DFT results

optB88-vdW//rev-vdW-DF2 gives atomic O adsorbed on Ru(0001) precovered with 5.9 CH3 per nm² (1.02 nm² cell) (remark: the same calculation in rev-vdW-DF2 missed its lab check on clean surfaces) a formation energy relative to H2O(g) and H2(g) of -0.55 eV and a ΔE_ads relative to the clean surface (positive = weaker adsorption) of 0.13 eV.
r2SCAN on r2SCAN+rVV10 geometries gives reacted SiH2I2 (split into H2ISi (on Ga and N) and I (on Ga)) on bare GaN(10-10) surface (surface concentration Γ = 1.01 nm⁻²) (remark: other products may be lower) a vacuum-level shift upon adsorption (vs. the adsorbate-free surface) of 0.00 eV.